p(2×2)-O/Ir(111) (0.25 ML, fcc hollow), surface Ir atom (bonded to 9 Ir, and to O and C of the adsorbate; 1.2 Å below the adsorbate-free surface's top heavy atom) beside intact adsorbed Co(CO)3(NO), adsorption density 0.98 nm⁻² / RPBE ΔSCF on r²SCAN+rVV10 geometries (remark: its lab check passed, but had no case like this; partly dissociated, with a bond stretched by over 18%; at best metastable, as a reacted form is lower) / Ir 4f7/2 core-level binding energy relative to EF (calibrated against one experimental peak): 60.39 eV / Ir 4f7/2 chemical shift referenced to the substrate's own Ir 4f7/2 line: -0.42 eV